Simulation summary

Task: estimate the LDA result for MgPbSSe (P4/mmm).
Answer: computed band gap 0.0 eV

Q: What does optB88-vdW give for the magnesium cadmium telluride Mg2CdTe3 (Cmc21, No. 36)?
A: The computed band gap is 1.8 eV.

Q: What does MS-B86bl give for Ga2In3N4As (R3m, No. 160) (uniaxially strained by +0.75% along [0001])?
A: The computed band gap is 0.0 eV.

Task: estimate the HSEsol result for the yttrium nickel zinc silicide Y2NiZnSi2 (Pmm2, No. 25) (external pressure of 2.5 GPa).
Answer: computed band gap 0.0 eV

Task: estimate the PBEsol result for intermetallic ZrAgSn (I4mm, No. 107).
Answer: computed band gap 0.0 eV

Q: What does rev-vdW-DF2 give for the lead cadmium iodide Pb2CdI6 (P-31m, No. 162) (-2.25% isotropic strain within the (0001) plane)?
A: The computed band gap is 2.2 eV.

Task: estimate the mBEEF result for ZrAuAg (I4mm).
Answer: computed band gap 0.0 eV

Task: estimate the HSE06 result for Zn3Ir (I4/mmm) (on the lattice of Zn3Al).
Answer: computed band gap 0.0 eV

Q: What does PBEsol give for Zn4CdS4Se (Imm2, No. 44)?
A: The computed band gap is 1.5 eV.

When Si0.5Ge0.5 (alloy, amorphous) is measured, the optical gap is 1.43 eV (film, hydrogenated a-Si,Ge:H, about 50 at.% Ge, magnetron sputtered, Tauc plot).
Q: What does LDA give for SiGe (P-6m2, No. 187)?
A: The computed band gap is 0.3 eV.

In experiments on SnO2 (P42/mnm), the band gap is 3.54 eV (tetragonal, 300 K).
Q: What does AM05 give for cassiterite (SnO2)?
A: The computed band gap is 0.9 eV.

Task: estimate the PBEsol+D3(BJ) result for the barium gallium aluminum silicide Ba4Ga4AlSi3 (I-42m, No. 121).
Answer: computed band gap 0.0 eV

Task: estimate the DD-RSH-CAM result for RbK2PS4 (I-42m, No. 121).
Answer: computed band gap 5.3 eV

Experimentally, MoTe2 (P63/mmc) has a band gap of 1.0 eV (2H, bulk, indirect).
Q: What does HSE06 give for α-MoTe2?
A: The computed band gap is 1.2 eV.

Task: estimate the PBEsol+SOC result for intermetallic TiCu3 (Fm-3m, No. 225).
Answer: computed band gap 0.0 eV

Q: What does HSE06 give for SnAlNaTeSe3 (P1, No. 1) (external pressure of 2 GPa)?
A: The computed band gap is 2.7 eV.

Q: What does ωB97X give for chalcopyrite SnZnN2 (I-42d, No. 122) (external pressure of 2.5 GPa)?
A: The computed band gap is 6.0 eV.

Q: What does HSE06 give for Ag2ZnSiSTe3 (Cm)?
A: The computed band gap is 1.0 eV.

Q: What does HSE06 give for the tin cadmium selenide SnCd4Se5 (I-4, No. 82)?
A: The computed band gap is 1.9 eV.

Q: What does vdW-DF-cx give for Pb2GeSn (P3m1)?
A: The computed band gap is 0.0 eV.

Q: What does TASK give for the barium silver phosphide BaAgP (P-6m2, No. 187) (under uniaxial strain of -4.5% in the [0001] direction, other dimensions fixed)?
A: The computed band gap is 0.8 eV.

Q: What does DD-r2SCANH give for the potassium aluminum oxide KAlO2 (P-3m1, No. 164)?
A: The computed band gap is 8.0 eV.

Experiment gives GaAgSe2 (I-42d) a band gap of 1.83 eV (chalcopyrite, 300 K).
Task: estimate the r2SCANh result for chalcopyrite GaAgSe2 (I-42d, No. 122).
Answer: computed band gap 1.4 eV

Q: What does LMBJ give for SrZnOTe (P63mc)?
A: The computed band gap is 3.3 eV.